Simulation summary

We ran harmonic transition-state theory on optB88-vdW//rev-vdW-DF2 on the conversion of adsorbed CH₂CHCC and adsorbed oxygen into adsorbed CHCHCC and adsorbed OH on Rh(100) (remark: the same calculation in rev-vdW-DF2 missed its lab check on barriers) and found that its base-10 logarithm of the per-site forward rate constant in s⁻¹ at 200 °C and unit coverages is -0.1, its base-10 logarithm of the per-site forward rate constant in s⁻¹ at 300 °C and unit coverages is 2.1, its base-10 logarithm of the per-site forward rate constant in s⁻¹ at 400 °C and unit coverages is 3.7 and its log10 of the reverse rate constant in s⁻¹ at 300 °C, per site at unit coverages is 1.8.
When a free-standing 1.09 nm thick (110) film of NTa in Fm3̄m (7 atomic layers, 300 K, current along [1-10]) is calculated with RPBE on rescaled r²SCAN geometries (remark: not checked against measurements), the ballistic conductance per unit width at E − E_F = -0.2 eV is 9.30 G₀/nm, the ballistic conductance per unit width at E − E_F = -0.1 eV is 10.0 G₀/nm, the ballistic conductance per unit width at E − E_F = +0.1 eV is 8.45 G₀/nm and the ballistic conductance per unit width at E − E_F = +0.2 eV is 8.10 G₀/nm.
We ran G0W0@ωB97X-D3(BJ)//ωB97X-D3(BJ) on gaseous Ta(NtBu)Cl3 (name: (tert-butylimido)trichlorotantalum) (remark: not checked against measurements) and found that its vertical ionization energy from occupied level 13 (counted from the HOMO, degenerate levels as one) is 18.1 eV, its vertical ionization energy from occupied level 14 (counted from the HOMO, degenerate levels as one) is 22.7 eV, its vertical ionization energy from occupied level 15 (counted from the HOMO, degenerate levels as one) is 23.3 eV, its vertical ionization energy from occupied level 16 (counted from the HOMO, degenerate levels as one) is 24.7 eV and its vertical ionization energy from occupied level 17 (counted from the HOMO, degenerate levels as one) is 27.1 eV.
When the elementary step CH₂NH₂* + * → CH₂* + NH₂* on Si-terminated Mo₅Si₃(110) is calculated with harmonic transition-state theory on rev-vdW-DF2 (remark: this method missed its lab check on barriers), the log₁₀ of the forward rate constant k_f (s⁻¹) at 200 °C is 2.0, the log₁₀ of the forward rate constant k_f (s⁻¹) at 300 °C is 4.0, the log₁₀ of the forward rate constant k_f (s⁻¹) at 400 °C is 5.3 and the log10 of the reverse rate constant in s⁻¹ at 300 °C, per site at unit coverages is -4.2.
When zinc at the aluminum position in Al₃Ni₂ in P3̄m1 (the lowest of the inequivalent sites, rich limits set by the pure elements or spontaneous vacancies, ignoring other compounds) is calculated with optB86b-vdW on r²SCAN geometries (remark: not checked against measurements), the Zn impurity formation energy in the Ni-rich limit, referenced to bulk Zn is -0.25 eV and the Zn impurity formation energy in the Al-rich limit, referenced to bulk Zn is 0.78 eV.
When the aqueous conversion of [Pb(SO4)(OH)(H2O)3]⁻ (square pyramidal, singlet, ligand bound by 1 sulfuryl O) to [Pb(SO4)(OH)(H2O)2]⁻ (seesaw, singlet, ligand bound by 1 sulfuryl O) (balanced by liquid water; ligand, in any protonation state: sulfate) is calculated with ωB97M-V/SMD//B3LYP-D4 with 12 explicit outer waters and a learned potential's vibrations (remark: not checked against measurements; unsure by about 10 kJ/mol), the standard Gibbs free energy change at 25 °C is 2.0 kJ mol⁻¹.
When cyclo[CH₂CH₂CHCHCH] adsorbed on Si-terminated ZrSi₂(021) (axes c < a < b) is calculated with RPBE//rev-vdW-DF2 (remark: the same calculation in rev-vdW-DF2 missed its lab check), the formation energy ΔE_f with respect to gaseous CH₄ and H₂ is 5.72 eV.
We ran r2SCAN on gallium on a lattice site in Zr in P6₃/mmc (remark: not checked against measurements) and found that its heat of solution of Ga from bulk gallium is -0.90 eV.
We ran rev-vdW-DF2 on Co(CH₂CHCH₂)(CO)₃ adsorbed on the mixed cobalt/silicon-terminated (100) face of CoSi already covered with 2.6 CH₂CHCH₂ species per square nanometer (1.56 nm² cell) and found that its longest C-C bond length in the adsorbate is 1.46 Å and its max. C-O bond length (adsorbate) is 1.28 Å.
We ran HSE06 on the complex formed by a fluorine interstitial defect and manganese at the gallium position in wurtzite GaN (charge 0, spin 3/2, about Cs symmetry, nucleus: N with 3 Ga at 1.93 to 2.05 Å and 1 Mn at 1.97 Å, 1.97 Å from the atom with the most spin, mean of 2 alike) and found that its p contribution to the site's PAW-sphere spin magnetisation is -0.121 electrons.
We ran binary-encounter-Bethe (BEB) theory on G0W0 levels//ωB97X-D3(BJ) on gaseous RuH2 (name: ruthenium dihydride) (remark: not checked against measurements) and found that its ⟨σ_ion v⟩ for Maxwellian electrons at kT_e = 2 eV is 6.7e-16 m³/s, its ⟨σ_ion v⟩ for Maxwellian electrons at kT_e = 3 eV is 4e-15 m³/s, its ⟨σ_ion v⟩ for Maxwellian electrons at kT_e = 5 eV is 2e-14 m³/s and its ⟨σ_ion v⟩ for Maxwellian electrons at kT_e = 10 eV is 7.8e-14 m³/s.
When the complex formed by lithium at the aluminum position and germanium at the aluminum position in wurtzite AlN in P6₃mc (charge +1, spin 1, about C1 symmetry, nucleus: N with 3 Al at 1.89 to 1.90 Å and 1 Li at 2.30 Å, 3.45 Å from the atom with the most spin) is calculated with HSE06 (remark: the ground state is unsure), the p contribution to the site's PAW-sphere spin magnetisation is 0.482 electrons.
When RuCl₄ + SiH₂Cl₂ → Ru(SiHCl₂)Cl₃ + HCl (silylation, gas phase) is calculated with CCSD(T)//ωB97X-D3(BJ) (remark: not checked against measurements; a ground state's spin is unsure), the molar reaction enthalpy Δ_rH at T = 298 K is -56.1 kJ mol⁻¹.
When the etch step XeF2(g) → F (on 3 Ni) + XeF (on 2 Ni) (XeF2 breaking its Xe-F bond) on bare Ni(111) (0.83 nm² cell) is calculated with r²SCAN+rVV10 (remark: not checked against measurements), the energy change from the separated reactants to the product is -2.68 eV.
When the aqueous cleavage of the Al-O bond of Al(OH)2(H2O)-OSi(OH)3 (a cluster model of a silicate of Al) by H3PO4 (3 further explicit waters, etchant at 1 mol/L, a path on which the metal first binds the new group) is calculated with ωB97M-V/C-PCM//B3LYP-D4 (remark: this method missed its lab check; includes the metal's uptake of water; the metal may hold too few waters; forms with a further bridge, which can be much lower, were left out), the complexation free energy at 25 °C (reactant complex minus separated reactants) is -23.3 kJ mol⁻¹, the free energy of intermediate 1 (bond not yet cleaved, new ligand other than water bound to the metal) at 25 °C with respect to the separated reactants is -3.8 kJ mol⁻¹ and the free energy of the third transition state (2 hydrogen transfers) relative to the isolated reactants at 25 °C is -19.4 kJ mol⁻¹.
We ran r²SCAN+rVV10 on a ruthenium interstitial defect in BiSbTe₃ in P2/m (an ordered alloy) (remark: this charge state isn't settled) and found that its r_min(Ru–Sb), charge state q = 0 is 2.70 Å.
When rhenium at the titanium position in antiferrodistortive O₃SrTi (net spin 0 μB at charge +3 and 1 μB at charge +2) is calculated with HSE06 (remark: depends on the cell's size; may include a distortion of the host itself), the charge-state transition level (+3/+2) referenced to the VBM is 2.09 eV and the charge-state transition level (+3/+2) under the CBM is 1.27 eV.
We ran RPBE on rescaled r²SCAN geometries (VASP) on interstitial H at the coherent twin boundary on (111) in Au in Fm3̄m (relative to its lowest site in the bulk) (remark: not checked against measurements) and found that its site energy at 1.8 Å from the fault center with 4 Au neighbors is -0.025 eV.
We ran r²SCAN with half a core hole on an O atom (neighbours Ga at 1.80 Å (which has 4 O), Zn at 1.89 Å (4 O), In at 2.05 Å (5 O)) in amorphous 1:2:1 indium-gallium-zinc oxide (defect-free, quenched sample 5, rearranged to a lower form, 1 eV broadening, energy scale calibrated to ZnO's measured peak) (remark: not checked against measurements; a learned potential made the glass) and found that its O K-edge σ_abs at peak 1 of 4 is 0.85 Mb, its oxygen K-edge photoabsorption cross section at peak 2 of 4 is 0.84 Mb, its σ_abs at the 3rd of 4 O K-edge peaks is 0.95 Mb and its oxygen K-edge X-ray absorption cross section at peak 4 of 4 is 0.87 Mb.
When an O atom (bonded to 2 In and 2 Ga at 1.89 to 2.31 Å) in amorphous ternary oxide containing indium and gallium in a mole ratio of 1 to 1 (defect-free, quenched sample 8) is calculated with HSE06 on r²SCAN geometries (remark: such values missed their lab check; a learned potential made the glass; the sign means little, as η is near 1), the electric quadrupole coupling constant C_Q of the O-17 nucleus is 3.02 MHz.
We ran LAK on r²SCAN geometries on a Ga atom (bonded to 4 O; 3.83 Å from the defect) at an O vacancy (charge 0; the missing O was bonded to 1 In and 2 Zn; nearest metals Zn at 1.8 Å, In at 1.8 Å, Zn at 1.8 Å, In at 3.4 Å and In at 3.4 Å) in amorphous In-Ga-Zn oxide (In:Ga:Zn = 1:3:2) (remark: such values missed their lab check; a learned potential made the glass) and found that its ⁷¹Ga NMR quadrupolar coupling parameter C_Q is 9.8 MHz.
We ran ωB97M-V//ωB97X-D3(BJ) on the gas-phase dissociation YPhCl2⁻ (rearranged) → YCl2 + Ph⁻ (remark: not checked against measurements) and found that its 0 K dissociation energy is 3.56 eV.
We ran rev-vdW-DF2//r²SCAN+rVV10 on the etch step (*CH2)2(*O)SiF + H(g) → (*CH2)(*O)SiHF + *CH2• (H• breaking the Si-C back bond, from the Si side; CH2 in place of two of the site's O neighbours) on SiO₂(101) (α-cristobalite) with a surface hydroxyl density of 4.9 nm⁻² in the form of single silanols (1.63 nm² cell) (remark: not checked against measurements) and found that its E_ads before reaction (negative = bound) is -0.10 eV.
We ran r²SCAN-D4/SMD//B3LYP-D4 on the aqueous cleavage of the Ge-O bond of Ge(OH)-OGeOH (a cluster model of GeO) by HF with H3O⁺ (3 further explicit waters, etchant at 1 mol/L, its parts already together, associative path) (remark: this method missed its lab check; the change with temperature is unreliable) and found that its log10(k_Eyring/s⁻¹) per bond at 80 °C with 1 mol/L pre-associated etchant is 8.4.